Simulation summary

When a neutral vacant Ni site in Al₅Ni (#140) (48-atom cell, Ni-rich growth conditions) is calculated with TM, the E_f is 2.8 eV.

We ran DFT-LDA on ordered Zr₁.₂₅Ti₀.₇₅CdAu (#6) (remark: doubtful: it includes the strain energy of another functional's geometry) and found that its formation energy is -0.3 eV/atom.

We ran PET-MAD-S 1.6 (machine-learned potential) on Ag₂SrSbAs (#129) and found that its atomic volume is 24 A^3/atom.

When WTi₂ (#139) is calculated with HSE06 hybrid DFT, the D(E) averaged from about 0.2 eV below to about 0.2 eV above EF is 1.184 states/eV per atom and the mean carrier speed at the Fermi energy is 3.396 10⁵ m/s.

When a (101̄0) slab of AlHf₂B₆ (#191) (d_slab = 9.2 Å) is calculated with mBEEF, the D(E) averaged from about 0.2 eV below to about 0.2 eV above EF is 0.337 states/eV per atom.

We ran MACE-MPA-0 (machine-learned potential) on an In atom occupying a Sn lattice site (site 3 of 3) in Sn₇Ni₅ (#107) (1-in-21 replacement) and found that its substitutional energy is -0.1 eV.

We ran r2SCAN meta-GGA on a (112̄0) slab of MnLaSbO₆ (#149) (d_slab = 10.2 Å) and found that its conduction band minimum below the vacuum level is 4.7 eV.

We ran PBEsol+DMFT on Mo substituting for Ca in CaSnO3 (R-3) (1 in 8) and found that its max. long-lived d moment (PM state) is 2.800 μB and its largest equal-time local magnetic moment of any d shell is 2.945 μB.

We ran HSE06 hybrid DFT on a (001) slab of Mo₂W₃Nb (#74) (d_slab = 9.0 Å) and found that its E_vac − EF is 4.7 eV.

We ran PET-OMat-S (machine-learned potential) on Al₄CoIr₅ (#123) and found that its wavenumber of the lowest-lying optical phonon at the Brillouin zone centre (negative if imaginary) is 63.01 cm⁻¹.

When Ga₂In₂NAs₃ (#25) is calculated with DFT (PBEsol), the atomic volume is 22 A^3/atom.

When a (110) slab of Al₄ScY₅ (#123) (d_slab = 7.5 Å) is calculated with HSE06 hybrid DFT, the calculated bandgap energy is 0.0 eV.

When ordered Sc₂Si₁.₅Ge₀.₅O₇ (#166) is calculated with r2SCAN0, the calculated bandgap energy is 6.6 eV.

When NbTi₂Ge₆ (#21) is calculated with r2SCAN meta-GGA, the lattice parameter along the a axis is 4.938 Å, the lattice parameter b is 8.539 Å, the length of lattice vector c is 6.784 Å, the mass density is 7.249 g/cm^3, the mean nearest-neighbor separation is 2.662 Å and the minimum distance between any two atoms is 2.648 Å.

We ran HSE06 hybrid DFT on a (010) slab of Al₃Zn (#12) (d_slab = 8.4 Å) and found that its E_vac − EF is 3.8 eV.

When a neutral vacant F site (4-fold site) in Li₂BF₅ (#141) (supercell size: 32 atoms) is calculated with r2SCAN-L, the cell spin magnetic moment is 1 μB and the maximum local spin moment is 0.014 μB.